First-principles data

the aqueous cleavage of the Si-O bond of Si(CH3)3-OSiH3 (a cluster model of a low-k organosilicate) by HF with HCl, 3 further explicit waters, etchant at 1 mol/L, its parts already together, direct path with no adduct; ωB97M-V/SMD//B3LYP-D4 (remark: this method missed its lab check); Eel(reactant complex) − Eel(separated reactants) -34.3 kJ/mol; electronic energy of the transition state relative to the separated reactants (Si-F forms, Si-O breaks and 3 H transfers) 21.6 kJ/mol; electronic energy of the product complex relative to the isolated reactants -51.6 kJ/mol
ruthenium aluminide (RuAl) [Pm-3m], Si substituting for Al; RPBE (remark: not checked against measurements); defect formation energy relative to the lowest-energy Si site at the Ru-rich limit where a native defect becomes spontaneous 0.00 eV; defect formation energy relative to the lowest-energy Si site at the Al-rich limit where a native defect becomes spontaneous 0.00 eV; defect formation energy relative to the lowest-energy Si site, with chemical potentials halfway between their extremes 0.00 eV
monoclinic hafnia, Pd substituting for Hf, net spin 1 μB at charge -1 and 0 μB at charge -2, in a metastable form at charge -1; HISS (remark: a lower electronic state was found; the host also self-traps holes; such values missed their lab check); photon energy of vertical emission on hole capture at charge -2, if radiative 1.38 eV; vertical photoionization energy for hole emission from charge state -1 4.27 eV
short-circuited Ru(0001)/Pca2_1-Hf0.5Zr0.5O2(111)/Ru(0001) heterostructure, 6 cation planes thick, ordered alloy, at -1% biaxial strain, hcp Ru strained to fit the film, abrupt single-domain model, polarization counted from cubic fluorite, at the interface that the polarization points away from; r2SCAN+rVV10 (remark: not checked against measurements); areal density of contacts between hafnium in the film and ruthenium in the electrode 15.8 per nm²; smallest interatomic separation between film-side Hf and electrode-side Ru 3.04 angstrom; mean interfacial bond length between film Hf and electrode Ru 3.45 angstrom
a free-standing (111) film of 3 cation layers cut from polar orthorhombic (Pca21) Hf0.5Zr0.5O2, polar axis c, Hf and Zr in alternate planes, with 4 H2O taken up on each face per 45 Å² cell; one-shot HSE06 on r2SCAN+rVV10 orbitals and geometries (remark: not checked against measurements; includes the effect of the field from its faces' net charge); surface excess energy per unit area relative to the parent crystal and gaseous H2O at 0 K, averaged over both sides -0.153 J/m2; E_form from bulk monoclinic P21/c and free molecular H2O at 0 K -6.0 meV per cation
perovskite-phase BaZrO3 with Ca occupying 6 of the Ba sites in 8 formula units, one quasi-random cell, stress-free, space group P42mc, pseudocubic axes a ≤ b ≤ c; DFT (LDA) (remark: not checked against measurements); lattice parameter a 4.007 angstrom; b-axis length 4.015 angstrom; unit cell parameter c 4.015 angstrom; cell volume divided by the number of formula units 64.59 Å^3
Ta(NH2)F2 adsorbed on N-terminated ε-TaN(10-11); r2SCAN+rVV10//rev-vdW-DF2 (remark: the same calculation in rev-vdW-DF2 missed its lab check); formation energy ΔEf with respect to solid tantalum and gaseous HF, NH3 and H2 -5.81 eV
gas-phase dissociative ionization e⁻ + Hf(NMe2)2(NEtMe) → Hf(NMe2)(NEtMe) + NMe2⁺ + 2 e⁻; r2SCAN-D4//ωB97X-D3(BJ) (remark: not checked against measurements; a ground state's spin is unsure; the ion is taken intact, though it has a lower isomer); 0 K thermochemical limit for the reaction 12.67 eV
surface reaction cyclo[CH(SiI2)CHCHCHCH](ads) → cyclo[CH(SiI)CHCHCHCH](ads) + I(ads) on PtSi(011) (Si termination, b < a < c setting); harmonic transition-state theory on RPBE//rev-vdW-DF2; log10 of the forward rate constant in s⁻¹ at 200 °C 9.2; log10 of the forward rate constant in s⁻¹ at 300 °C 9.8; log10 of the forward rate constant in s⁻¹ at 400 °C 10.2; log10 of the reverse rate constant in s⁻¹ at 300 °C, per site at unit coverages 4.1
gallium arsenide (GaAs) [F-43m], Mn_Ga at the As core of the 30° Shockley partial dislocation, Burgers vector 1/6⟨112⟩, line along ⟨110⟩, glide plane (111), core structure: glide set, with its core atoms paired along the line, one defect per 16.0 Å of line; HSE06 on r2SCAN geometries (remark: the same calculation in r2SCAN missed its lab check in Si); dislocation binding energy of the defect with charge 0, positive if attractive 0.69 eV
Ge-H scission by OH⁻ (aq., Ge(SiH3)2(OH)-H cluster for SiGe), 3 further explicit waters, etchant at 1 mol/L, associative path; LC-ωPBE-D3(BJ)/SMD//B3LYP-D4 (remark: this method missed its lab check; the change with temperature is unreliable; rough, as its top isn't a saddle; ωB97M-V's barriers for Ge and SiGe are far above those from measured etch rates); log10(k_Eyring/s⁻¹) per bond at 80 °C with 1 mol/L etchant -4.6
NiSi [Pnma], (111) surface, outer planes as cut: Si/Ni/Si2/Ni at depths of 0.0/0.2/0.4/0.6 Å, axes: 5.2 × 3.4 × 5.6 Å; optB88-vdW//rev-vdW-DF2 (remark: not checked against measurements); γ_surf (at mid-range chemical potentials) 1.66 J/m2
aqueous complexation of [Sn(H2O)5]²⁺ by C6H5N3 yielding [Sn(C6H5N3)(H2O)3]²⁺ + 2 H2O, ligand, in any protonation state: benzotriazole; ωB97M-V/SMD//B3LYP-D4 with 12 explicit outer waters plus a DLPNO-CCSD(T) correction found without them (remark: the same calculation in ωB97M-V/SMD missed its lab check; the method's mean absolute error on like measurements is 2.3 log units); log10 K_assoc at T = 25 °C 0.0
elementary step Si3H8(ads) + Cl(ads) → SiH3SiH2SiH2(ads) + HCl(ads) on tetragonal MoSi2(112) with Si termination; r2SCAN+rVV10//rev-vdW-DF2 (remark: not checked against measurements); energy of reaction with all species adsorbed separately 0.61 eV
AlN(10-10), with one NH2 on each top Al and one H on each top N, gain peak (mostly the symmetric N-H stretch of NH2 bonded to Al and Hf) in the infrared difference spectrum (after less before, reacting groups only, field normal to the surface, 20 cm-1 line width) of the step N-H* + HfCl4 → N-HfCl3* + HCl, 0.9 nm² cell; r2SCAN+rVV10 (remark: noisy force constants; the product may have lower forms); harmonic frequency ω 3398 cm⁻¹
the reaction SiH2Cl2* → SiHCl2* + H* on Si-terminated C54-TiSi2(111) precovered with 8.8 Si per nm², 1.36 nm² cell; optB88-vdW//rev-vdW-DF2 (remark: not checked against measurements); energy of reaction with all species adsorbed separately -0.48 eV
unsaturated Si bond with three Si back-bonds near the SiO2/Si0.75Ge0.25(001) interface, Si0.75Ge0.25 being strained to Si, 0.8 Å into the Si0.75Ge0.25 from interface 2, total charge -1, reaction: Si-H → H in one of that atom's back bonds; hybrid DFT (HSE06) (remark: one path at one site in one model; a carrier stays in the bands, so the reacting atoms have another charge; this method missed its lab check); activation barrier in the forward direction 1.76 eV; activation energy for the reverse reaction, Ea,r 0.30 eV; EFS − EIS 1.46 eV
rutile SnO2 [P42/mnm], In on Sn's site next to interstitial H, charge 0; DFT (r2SCAN) (remark: such values missed their lab check); initial-state chemical shift of the oxygen 1s binding energy for one atom 1.2 Å from the centre of the defect, referenced to the perfect lattice 1.47 eV; initial-state chemical shift of the oxygen 1s binding energy for one atom 1.8 Å from the centre of the defect, referenced to the perfect lattice -0.34 eV; initial-state chemical shift of the oxygen 1s binding energy for one atom 2.3 Å from the centre of the defect, referenced to the perfect lattice -0.22 eV; initial-state chemical shift of the oxygen 1s binding energy for one atom 2.6 Å from the centre of the defect, referenced to the perfect lattice -0.48 eV; initial-state O 1s core-level binding-energy shift relative to the perfect crystal (single atom 2.9 Å from the defect center, lower value of the 2 inequivalent sites at that distance) -0.33 eV; oxygen 1s initial-state chemical shift in binding energy, referenced to the perfect lattice and averaged over the 2 atoms in the higher-valued of 2 distinct sets lying 2.9 Å from the centre of the defect 0.04 eV
self-trapped holes (a peroxide at charge +2) in amorphous In-Zn oxide (In:Zn = 1:2), on atoms within a few Å of an O site at the top of the valence band, originally bonded to Zn at 1.93 Å, Zn at 1.97 Å, Zn at 2.00 Å, Zn at 2.03 Å; hybrid DFT (HSE06) (remark: a learned potential made the glass; not checked against measurements, and a related check on crystals missed; one site in one model); transition level ε(0/+2) measured down from the CBM 1.66 eV; transition level ε(0/+2) measured from the VBM 0.57 eV
rearranged OH-terminated amorphous InGaZnO4 after adsorption of 1.7 HF/nm², reaction HF(g) → HF(surface, split or whole), 1.16 nm² cell; rev-vdW-DF2//r2SCAN+rVV10 (remark: not checked against measurements; a rebuilt layer, which a real surface needn't reach; one patch of a glass that a learned potential made); ΔEr averaged over coverage from 0 to this value -1.37 eV; avg. reaction energy, initial coverage 0.9 nm⁻², final coverage as stated -1.45 eV
a-SiCN:H (21 at.% H, Si46N32C26H28), reaction Si-N + HF → Si-F + H-N of one molecule with one Si-N bond, at one 1.73 Å bond picked as typical, with the attacked Si bonded to 2 N and 2 C, and the leaving N to 3 Si at angles of 121° and 122° to the bond, at the transition state; r2SCAN+rVV10 (remark: the glass is a bond-switching model; the highest of 2 saddles; the attacked bond doesn't fully break); Si···N separation of the attacked centre and the leaving atom 1.83 angstrom; distance between the attacked Si and the F of the molecule 2.22 angstrom; d(F_molecule–H_transferred) 1.83 angstrom; leaving N–transferred H separation 1.04 angstrom
amorphous SiO2 with 4.1 OH per nm², O atom (bonded to C and Hf, and to Si of the surface) of intact adsorbed Hf(OMe)4, coverage 0.69 per nm²; r2SCAN+rVV10 (remark: one small patch, and a learned potential made the glass; the surface is metastable, as it has a lower form); r(O-C) 1.43 angstrom; r(O-Hf) 2.10 angstrom; O–Si bond length to the surface 1.88 angstrom; perpendicular height above the outermost heavy atom of the adsorbate-free substrate -0.1 angstrom
P42/nmc Si:HfO2 (12.5% Si on the cation sublattice, dopants filling adjacent (100) cation planes in sequence, indexed in the polar-phase cell), stress-free, Hf28Si4O64 cell; HSE06 on r2SCAN+rVV10 geometries (remark: not checked against measurements; the tetragonal cell is distorted, and is tetragonal only on average); highest occupied state relative to that of the ferroelectric Pca2_1 phase (anion alignment) -0.10 eV; anion-aligned conduction band edge, with the polar Pca21 phase's conduction band edge as zero 0.23 eV
gaseous RhBr3⁺, quartet, cation of: rhodium tribromide; ωB97X-D3(BJ) (remark: a ground state's spin is unsure; the ion may have a lower form); zero-point energy 0.075 eV